Simulation summary

Compound  Space group  System  Functional  Remark  Result
reaction Mo(cyclo[CCHCHCHCHCH])(C6H6)* → Mo(C6H6)* + cyclo[CCHCHCHCHCH]* on Si-terminated tetragonal MoSi2(112)  -  -  optB88-vdW//rev-vdW-DF2  this method puts whole depositions too far uphill  ΔE of reaction with adsorbates at infinite separation -1.39 eV
a-InGaZnO₄ cooled at a rate of 270 × 10¹² K/s  -  Ga atom (bonded to 4 O; 3.69 Å from the defect) at interstitial H (charge -1; as a hydroxyl; nearest metals Ga at 2.3 Å, Ga at 2.6 Å, In at 2.9 Å, Ga at 2.9 Å and Zn at 3.0 Å)  r2SCAN meta-GGA  such values missed their lab check; a learned potential made the glass; metals trap two of the electrons, and in HSE06 such forms are almost never as stable as charge +1; includes a lasting rearrangement of the glass  nuclear quadrupole coupling constant C_Q of ⁷¹Ga 15.9 MHz; asymmetry ηQ of the quadrupole coupling tensor 0.35
amorphous HfO2 between TiN(001) electrodes with 5.2 more O per nm²  -  Ti atom (bonded to 5 N at 2.04 to 2.14 Å and 1 Cl at 2.42 Å; bonded to the added Cl; in the electrode's outer plane) at Cl on O's site (2.3 Å into the amorphous HfO2 from the electrode's outer plane) in a stack  r2SCAN meta-GGA  one small model of the interface; the stack has a lower, rebuilt form  Bader partial charge q of titanium (ground state) 1.95 e
a-In–Ga–Zn–O with cation ratio In:Ga:Zn = 2:1:2  -  Zn atom (with a share of the trapped electrons; neighbours O at 1.96, 1.99 and 2.08 Å; nearest metal Zn at 2.46 Å; 2.44 Å from the defect) at interstitial H (charge -1; as a hydroxyl; nearest metals Ga at 2.4 Å, Zn at 2.4 Å, Zn at 2.6 Å, Zn at 2.7 Å and Zn at 2.9 Å)  HSE06 ΔSCF on r2SCAN geometries  not checked against measurements; a learned potential made the glass; metals trap two of the electrons, and in HSE06 such forms are almost never as stable as charge +1; includes a lasting rearrangement of the glass; without the cell's charged background, about 0.2 eV higher per unit of positive charge  XPS chemical shift ΔEb of the Zn 2p level relative to its mean in the defect-free film 0.26 eV
wurtzite AlN with In on 41.7% of the cation sites  -  stress-free, one quasi-random Al28In20N48 cell, single domain  HSE06 hybrid DFT  the same calculation in r2SCAN+rVV10 missed its lab check  piezoelectric strain constant d33 5.6 pm/V; piezoelectric strain constant d31 -2.6 pm/V; piezoelectric strain constant d15 -4.5 pm/V; effective thin-film piezoelectric constant d33,f, clamped in plane, along c 3.91 pm/V
reaction Rh(hfac)(CO)2(g) + 8/7 (CH3)3CNH2(g) → Rh(s) + 45/14 C2H2(g) + 8/7 HCN(g) + 4 CO(g) + 6 HF(g)  -  hfac: hexafluoroacetylacetonate  ωB97M-V with measured sublimation enthalpies  this method missed its lab check  ΔrH(298 K) 9.00 eV
amorphous SiO2 with 4.1 OH per nm², carrying the product of O-H* + RuCpEt(CO)2 → O-Ru(C5H5)(CO)2* + C2H6  -  reaction Ru(C5H5)(CO)2* + H2 → RuH(CO)2* + CpH, surface cell area 1.45 nm²  optB88-vdW//r2SCAN+rVV10  not checked against measurements; one patch of a glass that a learned potential made; the precursor's own reaction is doubtful; the slab has a lower form  barrier height measured from the adsorbed state 1.79 eV; saddle-point energy relative to the isolated reactants 1.68 eV; reaction energy between isolated reactants and isolated products 1.47 eV
vacuum-separated HfO₂ (101) slab containing 8 cation planes and constructed from the tetragonal structure (space group P42/nmc)  -  clean slab, indexed to a 3.6 × 3.6 × 5.2 Å bulk cell  one-shot HSE06 on r2SCAN+rVV10 orbitals and geometries  not checked against measurements  surface energy (mean of both faces) 1.2 J m-2; excess energy over the monoclinic bulk crystal (space group P21/c) 364.9 meV per cation; energy of the parent bulk crystal relative to the bulk monoclinic (P21/c) phase 155.5 meV per cation
GaN(0001) with 75% of the surface Ga atoms terminated by OH and 25% by H₂O  -  etch step *Ga + *OH + HF(g) + H2O(g) → *Ga-F + H2O(g) + H2O(g) (HF turning OH into H2O, with H2O as the proton's relay), 1.05 nm² supercell  RPBE//r2SCAN+rVV10  not checked against measurements; other bonds change too; the polar slab has an unscreened field; the surface is metastable, as it has a lower form  total adsorption energy of both molecules before reaction, negative if bound -0.61 eV
adsorbed RuOF on Ru(0001)  -  -  RPBE//rev-vdW-DF2  the same calculation in rev-vdW-DF2 missed its lab check on binding energies  Gibbs free energy change on adsorption (harmonic) at 200 °C and 10 Pa -2.57 eV; Gibbs free energy change on adsorption (harmonic) at 300 °C and 10 Pa -2.29 eV; Gibbs free energy change on adsorption (harmonic) at 400 °C and 10 Pa -2.03 eV
H-covered Si(001)-2×1 with rebonded SB steps  -  reaction H* + H* → H2(g) (recombinative desorption) at two neighbouring rebonded atoms at a step's foot (Ge-H and Ge-H), 4.73 nm² supercell  r2SCAN+rVV10  -  d(H–H) at the TS (bond formed) 0.78 angstrom; transition-state interatomic distance of the Ge–H bond broken in the reaction, smaller of two values 2.38 angstrom; transition-state interatomic distance of the Ge–H bond broken in the reaction, larger of two values 2.40 angstrom; lower limit of the transition-state imaginary frequency 181 cm^-1
pristine W(110)  -  reaction Hf(OtBu)4 → C16H35HfO4* + H* (by C-H scission; Hf(OtBu)4 = tetrakis(tert-butoxo)hafnium) at a full inhibitor layer of butanal (bound by butanal → C4H7O* + ½ H2; 4.0 per nm²), less one molecule per cell,, 1.48 nm² periodic slab, gas held at 10 Pa  transition-state theory on optB88-vdW//r2SCAN+rVV10  not checked against measurements; assumes that the H is carried off; with estimated vibrations  log10 of the site-normalised net rate (s⁻¹) at 150 °C, parallel reactions not considered -1.3; log10 of the site-normalised net rate (s⁻¹) at 250 °C, parallel reactions not considered -2.4; log10 of the site-normalised net rate (s⁻¹) at 350 °C, parallel reactions not considered -3.2
L12 Al3Sc(111) / 7 atomic planes of Ti-terminated rock-salt TiN(111) / L12 Al3Sc(111) junction  -  stacked bottom to top, 1:4:1 surface unit cells, max. strain 2.3%, parallel close-packed directions, aligned electrodes  RPBE  the same calculation in r2SCAN missed its lab check; an idealized interface  W_adh of the upper Al₃Sc on TiN 3.39 J m-2
a-In–Ga–Zn–O with cation ratio In:Ga:Zn = 3:1:2  -  O atom (bonded to 1 In, 1 Ga and 1 Zn at 1.81 to 2.22 Å), quenched, defect-free, sample ID 5  r2SCAN with semicore states  such values missed their lab check; a learned potential made the glass; the sign means little, as η is near 1  C_Q(¹⁷O) -3.52 MHz
aqueous Si-N bond rupture in the Si(OSiH₃)(NH₂)₂-NHSiH₃ cluster model of Si oxynitride with F⁻ as the etching species  -  plus 3 explicit H2O, etchant conc. 1 M, proceeding associatively  ωB97M-V/SMD//B3LYP-D4  this method missed its lab check  Eel(reactant complex) − Eel(separated reactants) -45.1 kJ/mol; electronic energy change from the separated reactants to the first transition state (forming the Si-F bond) -22.7 kJ/mol; relative electronic energy of the first intermediate (adduct, separated reactants = 0) -54.9 kJ/mol; electronic energy of the hydrogen-transfer transition state (TS2) referenced to the infinitely separated reactants -7.1 kJ/mol; electronic energy ΔE of intermediate 2 (adduct) referenced to the free reactants -13.8 kJ/mol; E_elec(TS3, Si–N cleavage) − ΣE_elec(isolated reactants) 6.3 kJ/mol
polar orthorhombic (Pca2_1) ZrO₂, Ge on 6.25% of cation sites, uncompensated O vacancies on 3.12% of O sites  -  fully relaxed (zero stress), one Zr₃₀Ge₂O₆₂ SQS realization, single ferroelectric domain, Voigt axes 1 ∥ long lattice vector and 3 ∥ P counted from fluorite  HSE06 hybrid DFT  not checked against measurements; functionals disagree widely  piezoelectric strain constant d33 -1.8 pm/V; effective thin-film piezoelectric constant d33,f, clamped in plane, along c -3.93 pm/V
gas-phase dissociative electron attachment e⁻ + Mo(NtBu) → Mo⁻ + NtBu  -  -  r2SCAN-D4//ωB97X-D3(BJ)  not checked against measurements; a ground state's spin is unsure  thermodynamic threshold (T = 0 K) 2.54 eV
lithium- and phosphorus-codoped wurtzite AlN, with 4.17% and 4.17% of cation sites occupied, respectively  -  0 GPa, Al₄₄Li₂P₂N₄₈ quasirandom supercell, single configuration  r2SCAN+rVV10  -  average AIM (Bader) charge of Al 2.50 e; average AIM (Bader) charge of Li 0.87 e; average AIM (Bader) charge of P 3.48 e; average AIM (Bader) charge of N -2.47 e
gas-phase dissociation InCl3(PMe3) → InCl2(PMe3) + Cl  -  -  ωB97M-V//ωB97X-D3(BJ)  not checked against measurements  bond dissociation energy at 0 K 4.06 eV
gas-phase electron-impact dissociative ionization ZrBr₃ + e⁻ → Br⁺ + ZrBr₂ + 2e⁻  -  -  ωB97M-V//ωB97X-D3(BJ)  not checked against measurements  thermodynamic threshold (T = 0 K) 16.19 eV
the reaction Si(CH3)2(OC(CH3)(CHC(CH3)(O)))* → acac* + Si(CH3)2* on Co(0001)  -  acac: acetylacetonate  harmonic transition-state theory on rev-vdW-DF2  this method missed its lab check on barriers  log10 of the rate constant of the forward reaction in s⁻¹ at 200 °C 6.6; log10 of the rate constant of the forward reaction in s⁻¹ at 300 °C 7.8; log10 of the rate constant of the forward reaction in s⁻¹ at 400 °C 8.7; log10 of the reverse reaction rate per site in s⁻¹ at unit coverages and 300 °C 8.0
CH₃CHNCH₃ adsorbate on IrSi(011) with Si termination, indexed with axes b < a < c  -  -  r2SCAN+rVV10//rev-vdW-DF2  the same calculation in rev-vdW-DF2 missed its lab check  surface binding energy of the adsorbate, Eb (negative if bound) -1.97 eV; formation energy (gas-phase references: CH₄, NH₃, H₂) 1.94 eV
H-free a-SiO_xC_y with 9 at.% C (cell composition Si₄₂C₁₀O₆₄)  -  one HF molecule, single-cell bottleneck in a ring containing 8 silicon, 2 carbon and 6 oxygen atoms, center-to-nearest-atom distance 1.92 Å in the pristine glass, closest approach 1.54 Å between H and O  r2SCAN+rVV10  the glass is a bond-switching model; for the intact gas, which may also react with the glass  jump distance 4.3 angstrom; maximum host-atom displacement between the endpoints of the migration step 0.2 angstrom; diffusion barrier of that individual hop from its less stable site, with coarser settings 1.37 eV; saddle-point energy of that single hop relative to its lower-energy endpoint (lower-precision settings) 1.75 eV
a-GaZnO (Ga:Zn = 2:1)  -  O atom (neighbours Ga at 1.84 Å (which has 3 O), Ga at 1.93 Å (5 O), Zn at 2.09 Å (4 O); 3.57 Å from the defect) at an O vacancy (charge +1; the missing O was bonded to 2 Ga and 2 Zn; nearest metals Ga at 2.2 Å, Ga at 2.3 Å, Zn at 2.4 Å, Zn at 2.6 Å and Ga at 3.5 Å)  r2SCAN meta-GGA  not checked against measurements; a learned potential made the glass; this form is never the stable one in HSE06  ¹⁷O isotropic hfcc -54.0 MHz; smallest-magnitude principal component of the oxygen-17 hyperfine interaction -33.3 MHz; intermediate-magnitude principal value of the ¹⁷O hyperfine tensor -33.4 MHz; largest-magnitude principal value of the ¹⁷O hyperfine tensor -95.2 MHz
pristine Cu(111)  -  reaction BuCHCH2 → C6H11* + H* (by C-H scission; BuCHCH2 = 1-hexene), surface cell area 0.88 nm²  RPBE//r2SCAN+rVV10  not checked against measurements  annealed-surface reaction energy, separated reactants to adsorbed products 1.31 eV
Al₂O₃/SiO₂/(001) Si heterostructure  -  mean line of the regular O atoms inside the amorphous SiO2 on the channel's lower face in a stack  HSE06 ΔSCF  one small model of the interface; includes this model's interface dipole  O 1s peak position in binding energy (zero at the Si VBM, one-point experimental calibration) 532.03 eV
Ir(111)-(2×2) with 0.25 ML of O in fcc sites  -  C atom (bonded to 3 H and N; C-N 1.46 Å; one of 2 alike) of intact adsorbed SiMe2(NMe2)2, coverage 0.98 × 10¹⁴ cm⁻²  r2SCAN ΔSCF on r2SCAN+rVV10 geometries  its lab check passed, but had no case like this  C 1s binding energy (referenced to the Fermi level, calibrated to one measured line) 285.43 eV
gas-phase dissociative ionization e⁻ + ZrMeCl → ZrMe + Cl⁺ + 2 e⁻  -  -  B2GP-PLYP-D3(BJ)//ωB97X-D3(BJ)  not checked against measurements; a ground state's spin is unsure; spin-contaminated  thermodynamic threshold (T = 0 K) 18.14 eV
Y₃PbC  Pm3̄m  at the r2SCAN equilibrium geometry  r2SCAN + Boltzmann transport with a constant mean free path  this method missed its lab check  ordinary Hall coefficient for ωcτ ≪ 1 at 295 K (RH < 0 for electrons) -7.80 ×10⁻¹⁰ m³/C
the (103)[010] symmetric tilt grain boundary in C11b WSi2  -  -  r2SCAN + Landauer transport  this method missed its lab check on pure metals' clean boundaries; sensitive to the cell, as the crystal has few channels  specific resistance 6.41 fΩ m²; mean electron reflection probability 50.1 %; Landauer conductance per unit area 0.07818 ×10¹⁵ S/m²
La–Ti co-doped polar o-phase Hf₀.₅Zr₀.₅O₂ (Pca2_1) with La on 12.5% and Ti on 6.25% of cation sites, compensated by vacancies on 3.12% of O sites  -  no applied stress, Hf₁₃Zr₁₃La₄Ti₂O₆₂ quasirandom supercell (one configuration), homogeneous reversal via polar-spacer layer interchange  r2SCAN+rVV10  not checked against measurements; includes an atom's hop to another site  energy barrier for polarization reversal 40.9 meV per formula unit; end-point energy difference of the switching path (final minus initial) at fixed dopant arrangement 35.4 meV per formula unit; Ps along c (ΔP/2) 40.3 μC/cm2
P42/nmc-phase ZrO₂ whose cation sites are 6.25% Y and whose O sites are 1.56% vacant, the vacancies compensating the dopant  -  lattice-matched to the polar phase's (001) plane under -2% biaxial strain, own minimum-energy orientation, cation disorder from a single Zr₃₀Y₂O₆₃ SQS  r2SCAN+rVV10  -  V per cation 33.07 Å^3; half the trace of the in-plane stress tensor (tensile positive) -6.4 GPa